Simulation summary

formula	case	functional	remark	log₁₀ of uptake rate on TiSi2(001) over SiO2 (lower limit, 150 °C)	log₁₀ of uptake rate on TiSi2(001) over SiO2 (lower limit, 250 °C)	upper limit of the base-10 logarithm of the uptake rate on TiSi2(001) relative to SiO2 at 150 °C	upper limit of the base-10 logarithm of the uptake rate on TiSi2(001) relative to SiO2 at 250 °C
bare C54-TiSi2(001) surface relative to amorphous SiO2 (OH density 4.1 nm⁻²)	initial uptake of tricarbonyl(trimethylenemethane)ruthenium after the inhibitor trimethoxy(propyl)silane (100 Pa; a full layer wherever it stays), precursor gas at 10 Pa	transition-state theory on optB88-vdW//r²SCAN+rVV10 (no better than guessing on published processes)	r2SCAN+rVV10 missed its lab check on sticking probabilities; first steps on ideal surfaces, not a film's selectivity; one patch of a glass that a learned potential made; the limits are for a further step that takes 1 s or no time; the reference surface relaxed to a lower form; the slab has a lower form; this approach missed its lab check on selectivity; uptake on TiSi2(001) is rough	-0.5	8.3	4.1	14.6